r²SCAN gives Sr5Ga6O14 (Cmc21) a hole polaron level depth (ε_pol − E_VBM) of 2.23 eV, a self-trapping energy of the hole polaron of 0.98 eV and a depth of the small hole polaron state localised on oxygen of 2.23 eV.

r2SCAN+rVV10 gives a neutral missing In atom (V_In) in In4Se3S2 (C2/m, no. 12) (In-rich) a defect formation energy of 0.73 eV.

r²SCAN gives ZrSc2O (Cmmm, no. 65) a net spin moment of 0.00 μ_B/atom.

the study of a defect (r2SCAN, against HSE06's band edges, with one trapped carrier's self-interaction removed) predicts that Mg on In's site in In4GeS4 (Pa-3) has a defect formation enthalpy at mid-gap E_F under the growth conditions most favourable to the defect of 1.58 eV.

r²SCAN gives Sc5Se3 (Pnma, no. 62) a volume per atom of 19.6 Å³ per atom.

r²SCAN predicts that the ZnNi2P(101) surface (Pnma, no. 62) (no spin) has an E_surf of 1.29 J/m².

HSE06 predicts that HoScB2O6 (R-3, no. 148) (remark: 4f levels left out) has a calculated minimum direct energy gap of 6.60 eV.

HSE06 predicts that Al3AgAs2Se2 (P-4m2, no. 115) has a p-type Fermi surface complexity factor calculated with the HSE06 hybrid functional of 0.9, a m_h* in the lightest direction (HSE06) of 0.81 m_0, a m_h* in the heaviest direction (HSE06) of 1.30 m_0, a smallest HSE06-calculated vertical energy distance from the hole band to the next band near the VB edge of 0.07 eV, an assured N_v*K* for holes (HSE06) of 0.9 and an assured DOS mass m_d* for holes from HSE06 of 0.84 m_0.